First-principles data

r2SCAN+D3(BJ) predicts that a (010)-oriented surface of Ba₃MoO₆ (C2/m) (9.1 Å film) (remark: doubtful: the cells may differ in a second way, such as a distortion that only some of them made, so their differences needn't come from the stated change) has an ionization energy of 4.86 eV. HISS predicts that a (10-10)-oriented surface of CdCN₂ (R-3m) (6.1 Å film) has an ionization energy of 6.27 eV.